DFT (r2SCAN) predicts that CeRb<sub>2</sub>Br<sub>4</sub>F<sub>2</sub> in #12 has a heat of formation of -2.49 eV per atom.

DFT (r2SCAN) predicts that BePt<sub>6</sub>Ni in #225 has a heat of formation of -0.18 eV per atom.

r2SCAN+rVV10 predicts that BaAgBi in P63/mmc has a heat of formation of -0.79 eV per atom.

DFT (r2SCAN) predicts that barium digermanide in #74 has a heat of formation of -0.56 eV per atom.

DFT (r2SCAN) gives MoKrCl<sub>3</sub> in #194 a heat of formation of -0.97 eV per atom.

hybrid DFT (HSE06) gives In<sub>2</sub>Mg<sub>3</sub>Si<sub>3</sub>O<sub>12</sub> in #230 a heat of formation of -2.50 eV per atom.

DFT (r2SCAN) gives Ir<sub>2</sub>Y<sub>3</sub> in #148 a heat of formation of -0.82 eV per atom.

DFT (r2SCAN) predicts that MoCoBa<sub>2</sub>O<sub>6</sub> in #139 has a heat of formation of -2.50 eV per atom.